formula & space group & system & experiment & functional & calculated band gap [eV] \\
\hline
GaBP$_2$ & #156 & - & - & DFT (LDA) & 0.25 \\
α′-Ag$_3$In & - & +1.5% biaxial strain in the (110) plane & - & revTPSS & 0.00 \\
Cd$_2$SnSiN$_4$ & #7 & on the lattice of Zn2SnSiN4 & - & HSE06@PBE & 2.28 \\
1T-SnSe$_2$ & - & - & band gap = 1.03 eV & GW (G0W0@PBE) & 0.79 \\